{"compound": "bare TiN(100) surface", "system": "reaction [C6H5N]H* + AlH3(NMe3) → [C6H5N]AlH2(NMe3)* + H2 (AlH3(NMe3) = trihydrido(trimethylamine)aluminium) at a full inhibitor layer of aniline (bound by aniline → C6H6N* + ½ H2; 4.5 per nm²), 1.78 nm² of surface per supercell", "method": "r²SCAN+rVV10", "Bader charge on the reacting N atom in the transition state [e]": -1.51, "Bader charge on the reacting Al atom in the transition state [e]": 2.43}